Calculated properties

transition-state theory on r2SCAN+rVV10 gives one Cl2 molecule in porous carbon-doped oxide (SiCOH) with a methyl-to-silicon ratio of 2:3 (Si27C18O45H54 supercell) (at the bottleneck in one periodic cell, closest contact 2.62 Å between Cl of the gas and H of the glass, opening centred 2.77 Å from the nearest atom of the undisturbed structure) (remark: not checked against measurements; the glass is a bond-switching model; for the intact gas, which may also react with the glass; a lower path may be missing; the top is approximate, as no saddle converged; uncertain by an order of magnitude or more; a real film may be far more permeable) a log10 of the permeability in mol/(m s Pa) (that cell's, dilute gas, 200 °C) of -12.2 and a log10 of the permeability in mol/(m s Pa) (that cell's, dilute gas, 400 °C) of -12.8.
transition-state theory on r2SCAN+rVV10 predicts that one HF molecule in amorphous H12Si108 (a-Si:H, 10 at.% H) (at the diffusion bottleneck of one model cell, within a ring of 11 silicon atoms, centred 1.46 Å from the nearest atom of the undistorted glass, with a closest contact of 1.22 Å between H and H) (remark: not checked against measurements; a learned potential made the glass; for the intact gas, which may also react with the glass; a lower path may be missing; uncertain by an order of magnitude or more; a real film may be far more permeable) has a log10 of the permeability in mol/(m s Pa) (that cell's, dilute gas, 25 °C) of -33.4, a log10 of the permeability in mol/(m s Pa) (that cell's, dilute gas, 200 °C) of -26.7 and a log10 of the permeability in mol/(m s Pa) (that cell's, dilute gas, 400 °C) of -23.3.
transition-state theory on r2SCAN+rVV10 gives one H2 molecule in borophosphosilicate glass with three B and two P to 14 Si (modelled as Si28B6P4O75) (at one cell's bottleneck, in a ring of 4 Si, 1 B, 2 P and 7 O atoms, centred 1.96 Å from the nearest atom of the undisturbed glass, closest contact H to O 2.35 Å) (remark: not checked against measurements; the glass is a bond-switching model; uncertain by an order of magnitude or more; a real film may be far more permeable) a log10 of the permeability in mol/(m s Pa) (that cell's, dilute gas, 25 °C) of -23.1, a log10 of the permeability in mol/(m s Pa) (that cell's, dilute gas, 200 °C) of -19.4, a log10 of the permeability in mol/(m s Pa) (that cell's, dilute gas, 400 °C) of -17.6 and a log10 of the permeability in mol/(m s Pa) (that cell's, dilute gas, 900 °C) of -15.6.
transition-state theory on r2SCAN on r2SCAN+rVV10 geometries predicts that one H2O molecule in non-crystalline SiOCN with 11 atom % H (represented by Si40O40N18C10H14) (remark: not checked against measurements; the glass is a bond-switching model; for the intact gas, which may also react with the glass; uncertain by an order of magnitude or more; a real film may be far more permeable; in some cells the top is approximate, as no saddle converged) has a log10 of the permeability in mol/(m s Pa) (dilute gas, 200 °C, median over 5 cells) of -18.5 and a log10 of the permeability in mol/(m s Pa) (dilute gas, 400 °C, median over 5 cells) of -17.4.
transition-state theory on r2SCAN+rVV10 predicts that one CH4 molecule in SiCO glass without hydrogen (carbon content 9 at.%, represented by Si42C10O64) (passing through a ring of 7 Si and 7 O at one periodic cell's bottleneck, centred 2.31 Å from the nearest atom of the undisturbed structure, closest contact 2.12 Å between H of the gas and O of the glass) (remark: not checked against measurements; the glass is a bond-switching model; may hold only below about 10^5 Pa; uncertain by an order of magnitude or more; a real film may be far more permeable) has a log10 of the permeability in mol/(m s Pa) (that cell's, dilute gas, 25 °C) of -40.9.
transition-state theory on rev-vdW-DF2 on r2SCAN+rVV10 geometries gives one Ne atom in non-crystalline SiO2 of normal mass density from a bond-switching simulation (remark: the same calculation in r2SCAN+rVV10 missed its lab check on average over such films; the glass is a bond-switching model; uncertain by an order of magnitude or more; this model of silica is too open, and so too permeable; in some cells the top is approximate, as no saddle converged) a log10 of the permeability in mol/(m s Pa) (dilute gas, 25 °C, median over 5 cells) of -18.4, a log10 of the permeability in mol/(m s Pa) (dilute gas, 200 °C, median over 5 cells) of -16.7, a log10 of the permeability in mol/(m s Pa) (dilute gas, 400 °C, median over 5 cells) of -15.8 and a log10 of the permeability in mol/(m s Pa) (dilute gas, 900 °C, median over 5 cells) of -14.8.
transition-state theory on r2SCAN+rVV10 gives one Xe atom in hydrogenated amorphous silicon carbonitride (SiCN:H) with 21% H (modelled as Si46N32C26H28) (at one cell's bottleneck, in a ring of 10 Si, 5 C and 5 N atoms, centred 1.66 Å from the nearest atom of the undisturbed glass, closest contact Xe to H 2.37 Å) (remark: not checked against measurements; the glass is a bond-switching model; counted from a lower form of the glass; uncertain by an order of magnitude or more; a real film may be far more permeable) a log10 of the permeability in mol/(m s Pa) (that cell's, dilute gas, 25 °C) of -81.2, a log10 of the permeability in mol/(m s Pa) (that cell's, dilute gas, 200 °C) of -56.6 and a log10 of the permeability in mol/(m s Pa) (that cell's, dilute gas, 400 °C) of -44.2.
transition-state theory on r2SCAN on r2SCAN+rVV10 geometries predicts that one Ne atom in non-crystalline SiBCN with 8 atom % H (represented by Si28B24N54C8H10) (remark: not checked against measurements; the glass is a bond-switching model; uncertain by an order of magnitude or more; a real film may be far more permeable; in some cells the top is approximate, as no saddle converged) has a log10 of the permeability in mol/(m s Pa) (dilute gas, 25 °C, median over 5 cells) of -22.6, a log10 of the permeability in mol/(m s Pa) (dilute gas, 200 °C, median over 5 cells) of -19.3 and a log10 of the permeability in mol/(m s Pa) (dilute gas, 400 °C, median over 5 cells) of -17.6.
transition-state theory on r2SCAN+rVV10 gives one HF molecule in amorphous Si4O5N2 (at one cell's bottleneck, in a ring of 8 Si, 3 N and 5 O atoms, centred 1.91 Å from the nearest atom of the undisturbed glass, closest contact H to O 1.80 Å) (remark: not checked against measurements; a learned potential made the glass; may hold only below about 10^3 Pa; for the intact gas, which may also react with the glass; uncertain by an order of magnitude or more; a real film may be far more permeable) a log10 of the permeability in mol/(m s Pa) (that cell's, dilute gas, 25 °C) of -25.7.
transition-state theory on rev-vdW-DF2 on r2SCAN+rVV10 geometries gives one Ar atom in a-ZrO2 (remark: not checked against measurements; a learned potential made the glass; uncertain by an order of magnitude or more; a real film may be far more permeable; in some cells a lower path may be missing, or what the saddle joins is unconfirmed, or the barrier is only a lower bound for its path) a log10 of the permeability in mol/(m s Pa) (dilute gas, 25 °C, median over 5 cells) of -103.2, a log10 of the permeability in mol/(m s Pa) (dilute gas, 200 °C, median over 5 cells) of -70.4 and a log10 of the permeability in mol/(m s Pa) (dilute gas, 400 °C, median over 5 cells) of -53.8.
transition-state theory on r2SCAN+rVV10 predicts that one Ar atom in a-HfSiO4 (remark: not checked against measurements; a learned potential made the glass; uncertain by an order of magnitude or more; a real film may be far more permeable; in some cells the top is approximate, as no saddle converged) has a log10 of the permeability in mol/(m s Pa) (dilute gas, 25 °C, median over 5 cells) of -48.8, a log10 of the permeability in mol/(m s Pa) (dilute gas, 200 °C, median over 5 cells) of -36.0, a log10 of the permeability in mol/(m s Pa) (dilute gas, 400 °C, median over 5 cells) of -29.5 and a log10 of the permeability in mol/(m s Pa) (dilute gas, 900 °C, median over 5 cells) of -22.9.
transition-state theory on PBE0-D3(BJ) on r2SCAN+rVV10 geometries predicts that one He atom in a-Ta2O5 (remark: not checked against measurements; a learned potential made the glass; uncertain by an order of magnitude or more; a real film may be far more permeable; in some cells the barrier is only a lower bound for its path) has a log10 of the permeability in mol/(m s Pa) (dilute gas, 25 °C, median over 5 cells) of -26.9, a log10 of the permeability in mol/(m s Pa) (dilute gas, 200 °C, median over 5 cells) of -21.9 and a log10 of the permeability in mol/(m s Pa) (dilute gas, 400 °C, median over 5 cells) of -19.4.